DFT results

Crystal & Symmetry & Functional & Calculated band gap [eV] \\
\hline
Sc6WN8 & Fmm2 & hybrid DFT (HSE06) & 1.55 \\